Q: What does G0W0 from r2SCAN, with the vacuum from r2SCAN give for a (11-20)-oriented Ca3WO6 surface (No. 146) (against: GaN) (remark: about 0.4 eV less on a face of like energy)?
A: The E_vac − E_VBM at the G0W0 level is 7.83 eV and the electron affinity χ at the G_0W_0 level is 2.17 eV.

Q: What does r2SCAN+rVV10 give for SbAsO3 (Cc)?
A: The rigidity modulus is 11 GPa and the Young's modulus is 28 GPa.